Calculated properties

formula & symmetry & method & remark & result \\
\hline
Ba2MgAu & P4/mmm & SCAN+rVV10 & doubtful & mean Fermi velocity 3.797 10⁵ m/s \\
Ba₂Ag & P3̄m1, No. 164 & PBEsol & doubtful & mean Fermi velocity 3.448 10⁵ m/s \\
La₂PdGa & P4/mmm, No. 123 & PBEsol & - & mean Fermi velocity 3.694 10⁵ m/s; shear modulus (Hill average) 18.63 GPa; Young's modulus (Hill average) 51.17 GPa; elastic constant C11 93.49 GPa; elastic constant C12 48.88 GPa; elastic constant C13 60.52 GPa \\
Pd₃Ag & Pm3̄m, No. 221 & BEEF-vdW & doubtful & mean Fermi velocity 2.934 10⁵ m/s \\
L12 Fe3Ni & Pm-3m & PBEsol & doubtful & mean Fermi velocity 2.428 10⁵ m/s \\
La₂PtSe & R3̄m, No. 166 & BEEF-vdW & doubtful & mean Fermi velocity 2.547 10⁵ m/s \\
Ba3Ca & P4/mmm & r2SCAN & doubtful & mean Fermi velocity 1.968 10⁵ m/s \\
AgZn₂Ga & P4/mmm, No. 123 & mBEEF & doubtful & mean Fermi velocity 10.69 10⁵ m/s \\
Zn₃Al & P4/mmm, No. 123 & PBEsol & doubtful & mean Fermi velocity 11.72 10⁵ m/s \\
SrLa2Ag & P4mm & r2SCAN+D3(BJ)-ATM+SOC & doubtful & mean Fermi velocity 2.479 10⁵ m/s \\
In3Te & P4/mmm & HSE06 & - & mean Fermi velocity 10.23 10⁵ m/s \\
CrIr & Pmma, No. 51 & HSE06 & doubtful & mean Fermi velocity 5.012 10⁵ m/s \\
BaSrPt & P3m1, No. 156 & r2SCAN+D3(BJ) & doubtful & mean Fermi velocity 4.080 10⁵ m/s \\
hcp cobalt metal & - & PBEsol & doubtful & mean Fermi velocity 3.460 10⁵ m/s \\
tetragonal CeC2 & I4/mmm & r2SCAN+D4 & - & mean Fermi velocity 1.925 10⁵ m/s \\
TaNb2Al & P4/mmm & HSE06 & doubtful & mean Fermi velocity 4.199 10⁵ m/s \\
CoAgAl₂ & P3̄m1, No. 164 & r2SCAN & doubtful & mean Fermi velocity 5.635 10⁵ m/s \\
LaYNiCu & Amm2, No. 38 & PBEsol & doubtful & mean Fermi velocity 2.998 10⁵ m/s \\
RuPt₃ & P4/mmm, No. 123 & r2SCAN+SOC & - & mean Fermi velocity 3.767 10⁵ m/s \\
LuLaO₂ & R3̄m, No. 166 & WC & doubtful & mean Fermi velocity 4.606 10⁵ m/s \\
SnTe₃ & P4/mmm, No. 123 & r2SCAN & doubtful & mean Fermi velocity 10.26 10⁵ m/s \\
Ta₂MoFe & Fm3̄m, No. 225 & MGGAC & doubtful & mean Fermi velocity 3.983 10⁵ m/s \\
Nb3In & P4/mmm & OFR2 & doubtful & mean Fermi velocity 3.074 10⁵ m/s \\
ScNi2Zn & P4/mmm & TM & doubtful & mean Fermi velocity 4.266 10⁵ m/s \\